DFT results

With r2SCAN, we obtain for LiBeF3 [C2/c] a net spin moment of 0.0 μB/atom. With derived from HSE06, and from the Bethe-Salpeter equation (on r2SCAN's bands, from G0W0's gap), with any spin-orbit correction, we obtain for MoO3 [Cm] (gap: G0W0) a first bright exciton energy with spin-orbit correction of 3.41 eV. With the Boltzmann equation for a metal (r2SCAN, scaled by Ziman's formula, with PBEsol's spin-orbit correction), we obtain for ZrMgSb [P4/nmm] (spin-orbit: if heavy) a Ziman resistivity ρ_e-ph at T = 77 K (r²SCAN plus SOC correction, if any) of 2.23 uOhm cm. Calculations on Rh2SrO4 [Pnma] with a learned potential, quasi-harmonic to first order, on a structure that the potential relaxed and DFT didn't yield a coefficient of linear thermal expansion parallel to c at 300 K (machine learning force field) of 5.4 10⁻⁶/K. With r2SCAN, we obtain for Ti3C2N [Immm] a rigidity modulus of 214 GPa and an E-modulus of 511 GPa. Calculations on WCrO4 [Cmmm] with r2SCAN+U yield a net spin moment of 0.7 μB/atom. With r2SCAN+DMFT at 600 K, paramagnetic, we obtain for Nb3Ba2O9 [P-3m1] (double counting: following, kelvin: 600) a DMFT spectral gap in the paramagnetic state of 0.0 eV, a DMFT mass renormalization of 1.11 and a DMFT Sommerfeld coefficient C_el/T per formula unit of 8.7 mJ/(mol K²). With r2SCAN, we obtain for Co3Ca2SrN3 [Cmmm] a formation energy from the elements of -0.6 eV/atom. Calculations on a (100)-oriented BeOsSi surface [Fdd2] with r2SCAN yield a workfunction of 4.8 eV. Calculations on CrFeO3 [R3c] with r2SCAN+U, quasi-harmonic to first order yield an average linear thermal expansion coefficient at 300 K (r2SCAN+U) of 5.6 10⁻⁶/K, a mean linear thermal expansion coefficient from 300 to 1000 K calculated with r2SCAN+U of 7.2 10⁻⁶/K, a r2SCAN+U Grüneisen parameter γ at 300 K of 1.19 and a thermal pressure coefficient (∂P/∂T)_V at 300 K (r2SCAN+U) of 3.66 MPa/K. With r2SCAN+rVV10, we obtain for the (103) surface of PtTe5 [P21/m] (remark: perhaps lowered by a distortion) a surface energy per unit area of 0.3 J/m^2. With r2SCAN+rVV10, we obtain for a (001)-oriented In5AuTe8 surface [P-42m] (remark: may be polar) a surface energy per unit area of 0.3 J/m^2.